Computed values

compound	space group	system	functional	remark	mean electron mass [electron masses]	measured
ordered GaSe$_{0.5}$S$_{0.5}$	P3m1, No. 156	(0001) plane strained biaxially by -1.5%	PBE+D3(BJ)	-	0.51	-
CdZnSe2	P3m1	on the lattice of CdZnS2	DFT (LDA)	-	0.09	-
Al$_3$InCd$_2$O$_8$	Cm, No. 8	(001) plane strained biaxially by +4.5%	DFT-PBEsol	-	0.24	-
Y$_2$La$_4$O$_9$	R3, No. 146	(0001) plane strained biaxially by +1%	DFT (r2SCAN)	-	1.10	-
Cs2Pt3S2Se2	Fmm2	+2% biaxial strain in the (001) plane, other dimensions held	DFT-PBEsol	doubtful	1.01	-
ordered Zr$_{0.5}$Ti$_{0.5}$O$_2$	P$\bar{4}$m2, No. 115	-	DFT (r2SCAN)	doubtful	1.15	-
B$_7$N$_2$P$_3$As$_2$	Imm2, No. 44	-	SCAN	-	0.32	-
paraelectric lithium tantalate	-	external pressure of 16 GPa	DFT (r2SCAN)	-	0.69	-
AlB3N4	Imm2	-	PBE+D3(BJ)	-	0.67	-
SnGeSiN$_4$	Pm, No. 6	(001) plane strained biaxially by +1%	DFT-PBE	-	0.26	-
CsGeI$_2$Br	Pmmm, No. 47	uniaxially strained by -2% along [100]	DFT-PBE	doubtful	0.21	-
Ti$_2$ZrBa$_3$O$_9$	P4/mmm, No. 123	-	WC	-	0.62	-
AlAuO$_2$	R$\bar{3}$m, No. 166	-	r²SCAN+rVV10	-	0.57	-
Al$_2$YLaO$_6$	Imm2, No. 44	-	DFT (r2SCAN)	-	0.78	-
8H-zinc sulphide	-	external pressure of 4 GPa	DFT (LDA)	-	0.18	ZnS (phase not stated) at ambient pressure: electron mass = 0.28 m_e (300 K)
La2PbSiO6	I4/m	-	DFT-PBE	-	1.18	-